Calculated properties

gaseous AlMe(SiMe3), name: methyl(trimethylsilyl)aluminium
functional: G0W0@ωB97X-D3(BJ)//ωB97X-D3(BJ)
remark: not checked against measurements
binding energy of occupied level 13 (counted from the highest, with levels of like energy grouped): 22.8 eV

a Ge vacancy near the interface of HfO2/SiO2 on Si0.5Ge0.5(001) strained to Si, 1.7 Å into the Si0.5Ge0.5 from interface 1, the upper (001) face of Si0.5Ge0.5 against SiO2, at a site bonded to 4 Si
functional: HSE06
remark: one site in one model; the defect moves or rebonds away from this site; this method missed its lab check
isotropic Si-29 hyperfine coupling of the atom with the most spin (charge state +1): -256.7 MHz

near-interface N_O in an a-SiO2/a-InGaZnO4 stack, z = 0.3 Å into a-SiO2 (z = 0 at interface 1), bonding neighbors: 1 In, 1 Si, 1 Zn
functional: TASK
remark: one site in one model; a nearby site is lower; a lower state of another sort isn't counted; includes a wider rearrangement of the stack; not converged with the cell's size; an unsure charge correction; its depth differs with its charge; the same calculation in HSE06 missed its lab check
effective correlation energy U (charge +4): -1.02 eV
effective correlation energy U (charge +3): 0.92 eV

fluorine-on-oxygen substitutional defect in amorphous indium-gallium-zinc oxide (In:Ga:Zn molar ratio of 3:2:1), averaged across sites
functional: HSE06 + transition-state theory with r2SCAN prefactors
remark: a learned potential made the glass; not checked against measurements; a lower hop is often missed; one hop doesn't show how mobile it is
log10 of the lowest-barrier hop's rate per second (charge +1, F moves to another place, at 100 °C): -7.1
log10 of the lowest-barrier hop's rate per second (charge +1, F moves to another place, at 250 °C): -1.4
log10 of the lowest-barrier hop's rate per second (charge +1, F moves to another place, at 400 °C): 1.8

bare (110)-oriented molybdenum surface, C atom (bonded to 2 H, and to 3 Mo of the surface) of intact adsorbed CH2, adsorbed at an areal density of 0.89/nm²
functional: r2SCAN on r2SCAN+rVV10 geometries
Bader charge of C (ground state): -0.94 e
Bader charge of C (with the core hole, counting its charge): -1.38 e
adsorbate's gain of Bader electrons with the core hole (which overstates the charge transfer): 0.82

bare Ir(111), Cl atom (bonded to 3 Ir of the surface; one of 2 alike) of the adsorbed product of the step WCl4* → WCl3* + Cl* (earlier: WCl5 dissociates at its bond to Cl), coverage 0.98 per nm²
functional: RPBE ΔSCF on r2SCAN+rVV10 geometries
remark: not checked against measurements; the product may have lower forms
core-level Cl 2p3/2 binding-energy shift (relative to Cl bonded to H in gaseous HCl, after adding the adsorbate-free surface's work function): -3.36 eV

h-BN (P63/mmc), B on N's site, at the measured lattice, charge +1, spin 1/2, about C1 symmetry, nucleus: B with 2 N at 1.41 to 1.44 Å and 1 B at 1.83 Å, 1.83 Å from the atom with the most spin
functional: r2SCAN on HSE06 geometries
remark: the state is in doubt
quadrupole coupling eQVzz/h of ¹¹B: 3.64 MHz
net spin on the atom (in its Voronoi cell): 0.189 electrons

bilayer of α-In2Se3-type Al2Te3 (fourfold side up) on α-In2Se3-type Al2Te3 (fourfold side down) with its upper layer shifted 1/6 of the cell's long diagonal from AbBcA AcBbA stacking, sites lettered from the bottom, anions in capitals, AbBcA BaCcB is at 1/3
functional: r2SCAN+rVV10
remark: not checked against measurements
energy relative to AbBcA BaCcB stacking: 51.43 meV per unit cell
interlayer spacing between the facing atomic planes: 3.870 Å
electrostatic potential step (vacuum above minus below): 18.3 mV

CH3Br* → CH3* + Br* on W(110)
functional: harmonic transition-state theory on RPBE//rev-vdW-DF2
log10 of the forward rate constant in s⁻¹ (200 °C): 10.2
log10 of the forward rate constant in s⁻¹ (300 °C): 10.7
log10 of the forward rate constant in s⁻¹ (400 °C): 11.1
log10 of the backward rate constant in s⁻¹ (300 °C, per site at unit coverages): -7.0
log10 of the reaction probability per collision from the gas (300 °C): -3.3

aqueous cleavage of the Si-C bond of SiF3-CH2Cl (a cluster model of a low-k film, as made or after a plasma) by F⁻, associative pathway, 3 additional explicit waters, etchant concentration 1 mol/L
functional: DLPNO-CCSD(T)/CBS//B3LYP-D4 plus ωB97M-V/SMD solvation
remark: this method missed its lab check; no saddle was found, so a constrained structure stands in for it
Gibbs energy of the first transition state relative to the separated reactants (Si-F forms, 25 °C): 31.4 kJ/mol

cubic MgO (Fm-3m, No. 225), v(Mg)-F(O) pair, charge +2, spin 3/2, about C2v symmetry, nucleus: Mg with 6 O at 2.00 to 2.25 Å, 2.25 Å from the atom with the most spin, mean of 2 alike
functional: HSE06
remark: HSE06, which gave the structure, may spread the hole too far; the isotropic part lacks core polarization
principal ²⁵Mg hyperfine value (smallest in size): 1.44 MHz
principal ²⁵Mg hyperfine value (middle in size): 2.21 MHz
principal ²⁵Mg hyperfine value (largest in size): 2.21 MHz

wurtzite AlN (P63mc), Ge on Al's site next to Hf on Al's site, charge -1, spin 1/2, about Cs symmetry, nucleus: Al with 4 N at 1.86 to 1.90 Å, 3.33 Å from the atom with the most spin, mean of 2 alike
functional: r2SCAN on HSE06 geometries
net spin on the atom (in its Voronoi cell): 0.008 electrons

amorphous InGaZnO4 cooled from the melt at 3 K/ps, O atom (bonded to 1 In, 1 Ga and 2 Zn; 3.35 Å from the defect) at an O vacancy (charge 0; the missing O was bonded to 1 In, 1 Ga and 1 Zn; nearest metals Ga at 1.6 Å, Zn at 1.6 Å, In at 1.9 Å, Ga at 3.5 Å and Ga at 3.6 Å)
functional: r2SCAN
remark: not checked against measurements; a learned potential made the glass; with the core hole its sign may differ
initial-state O 1s binding-energy shift (relative to its element's mean in the defect-free film): -0.26 eV
initial-state O 1s binding-energy shift (relative to the same atom without the defect): 0.01 eV

GaN(0001), with three Cl for every four top Ga atoms, one impact of a neutral 15 eV Ar atom, incident along the normal, aimed at a point 0.1 Å from the highest Ga atom, on a line that passes 1.78 Å from Cl 1.8 Å above the top and 1.85 Å from Cl 1.8 Å above the top, slab at 0 K, depths below the host's highest atom, negative above it
functional: r2SCAN molecular dynamics
remark: one trajectory, not a mean
distance from the projectile to its nearest atom (at 46.9 fs): 2.02 Å
distance from the projectile to its nearest atom (at 63.7 fs): 2.03 Å
distance from the projectile to its nearest atom (at 142.3 fs): 2.59 Å
distance from the projectile to its nearest atom (at 206.8 fs): 2.60 Å
distance from the projectile to its nearest atom (at 293.8 fs): 3.25 Å
distance from the projectile to its nearest atom (at 344.4 fs): 3.90 Å

4H-SiC (P63mc), Be on Si's site next to P on Si's site, 4H polytype, charge -1, on the Si site with 4 C at 1.88 to 1.89 Å and the Si site with 4 C at 1.89 to 1.90 Å, atom: P with 4 C at 1.76 to 1.84 Å, part of the defect
functional: r2SCAN ΔSCF
remark: such values missed their lab check, which had only other elements
core-level P 2p binding-energy shift (relative to P on Si's site at charge +1): -0.99 eV
initial-state part of the P 2p shift (relative to P on Si's site at charge +1): -0.99 eV
final-state (screening) part of the P 2p shift (relative to P on Si's site at charge +1): 0.00 eV

a-Al2O3 on a-InGaZnO4, added In atom (bonded to 4 O at 2.00 to 2.20 Å; 1.4 Å into the amorphous Al2O3 from the interface) at In on Al's site (charge 0; 1.4 Å into the amorphous Al2O3 from the interface) in a stack
functional: PBEsol ΔSCF on HSE06 geometries
remark: atoms' shifts narrowly missed their lab check; one small model of the interface; includes a wider rearrangement of the stack; atoms move off their sites; the band offset between the layers probably has the wrong sign
core-level In 3d binding-energy shift (relative to the mean line inside the amorphous InGaZnO4 without the defect): 0.55 eV
initial-state part of the In 3d shift (relative to the mean line inside the amorphous InGaZnO4 without the defect): 0.28 eV
final-state (screening) part of the In 3d shift (relative to the mean line inside the amorphous InGaZnO4 without the defect): 0.27 eV